{"formula": "PrNaTe2", "sg": "Fd-3m", "case": "(210) surface, top layer Pr0.5Te0.5 (out of PrNaTe2), then NaPr0.5Te1.5 (out of PrNaTe2) and PrNaTe2", "xc": "r2SCAN+rVV10", "γ_surf [J/m^2]": 0.69}
{"formula": "UPS", "sg": "P4/nmm", "case": "(001) surface, top layer S, then U", "xc": "DFT (r2SCAN)", "γ_surf [J/m^2]": 0.45}
{"formula": "double perovskite WCoBa2O6", "case": "(110) surface, top layer 2 O, then Ba2CoWO2", "xc": "r2SCAN+U", "γ_surf [J/m^2]": 1.02}
{"formula": "aluminum niobate (AlNbO4)", "sg": "P2/c", "case": "(010) surface, top layer 2 O, then Al", "xc": "DFT (r2SCAN)", "γ_surf [J/m^2]": 1.12}
{"formula": "X1-LSO", "case": "(001) surface, top layer O, then a half layer of Lu2Si2O2, O, O and O", "xc": "DFT (r2SCAN)", "γ_surf [J/m^2]": 1.10}
{"formula": "CrIn3F6", "sg": "R-3", "case": "(11-20) surface, top layer In, then In, 4 F, In and F", "xc": "r2SCAN+U", "γ_surf [J/m^2]": 0.22}
{"formula": "Sc3Te4", "sg": "C2/m", "case": "(20-1) surface, top layer Te, then Sc", "xc": "r2SCAN+rVV10", "γ_surf [J/m^2]": 0.40}
{"formula": "MgHg2S3", "sg": "Imm2", "case": "(110) surface, ending in half a plane of Mg over S", "xc": "r2SCAN+rVV10", "γ_surf [J/m^2]": 0.62}
{"formula": "NiAs-type vanadium phosphide", "case": "(0001) surface, top layer a half layer of P, then V", "xc": "DFT (r2SCAN)", "γ_surf [J/m^2]": 2.55}
{"formula": "Sb2F13", "sg": "P-1", "case": "(012) surface, ending in Sb over F", "xc": "r2SCAN+rVV10", "remark": "The work function lies outside the usual range, so it may be wrong", "γ_surf [J/m^2]": 0.20}
{"formula": "AgHf2", "sg": "I4/mmm", "case": "(101) surface, top layer a half layer of Ag, then Hf", "xc": "DFT (r2SCAN)", "γ_surf [J/m^2]": 2.07}
{"formula": "Sc3AlN2", "sg": "P63/mmc", "case": "(10-10) surface, ending in 0.5 Al (out of ScAl) over Sc (out of ScN), N (out of ScN), ScAl0.5 (out of ScAl) and ScN", "xc": "DFT (r2SCAN)", "γ_surf [J/m^2]": 1.38}